Benchmark for SNF (P-421c)

Lattice constant c: calculated: r2SCAN+D3(BJ) 4.183 Å | expt.: 4.299 Å (single crystal, X-ray diffraction)
Density: calculated: r2SCAN+D3(BJ) 2.501 g/cm³; r2SCAN+D4 2.49 g/cm³ | expt.: 2.326 g/cm³
Lattice constant a: calculated: r2SCAN+D3(BJ) 9.09 Å | expt.: 9.193 Å (single crystal, X-ray diffraction)